Simulation summary

Within r2SCAN meta-GGA, PdIn on BeTe(001) is found to have an interface energy of 0.818 J/m². the PtSb (10-10)/Zr3O (10-11) interface was studied in r2SCAN+rVV10, where its work of separation equals 3.14 J/m², its shortest distance across equals 2.56 Å and its contact potential equals 1.44 eV. Within r2SCAN+rVV10 with HSE06 band edges, a bilayer with Cu2WS4 on top of MoSi2N4 (remark: this method failed a lab check: barrier for holes) is found to have a hole barrier from the lower sheet into the upper of 0.402 eV. Within r2SCAN meta-GGA, the a-Al0.6Nb0.4O1.9–GaN interface (remark: a learned potential made the glass) is found to have an insulator density of 3.33 g/cm³ and an insulator's optical permittivity of 3.16. Within r2SCAN+rVV10, MoTeSe on Mo0.5W0.5Se2 is found to have a binding energy of 17.4 meV/Å², a spacing of 3.52 Å and an interface dipole of 0.0351 eV. Within r2SCAN+rVV10, monolayer SnS supported on Pd (100) (remark: the sheet didn't stay whole) is found to have a unrelaxed work of separation of 2.61 J/m², a spacing of 2.00 Å, a work function of the contact of 5.17 eV and a change of vacuum level on adding the sheet of -1.14 eV. the ZnxCd1−xSe (x = 0.5)/Hg0.375Cd0.375Mg0.25S0.625Se0.375 interface grown on InP(001) was studied in HSE06+SOC, where its electron barrier from the first layer into the second equals -0.433 eV, its hole barrier from the first layer into the second equals 0.207 eV, its calculated first layer's gap equals 1.75 eV and its calculated second layer's gap equals 1.52 eV. Within r2SCAN+rVV10, the Au (111)/Ba3SiO5 (110) interface, fit 2 (remark: this method failed a lab check: work of separation) is found to have a work of separation of 0.972 J/m².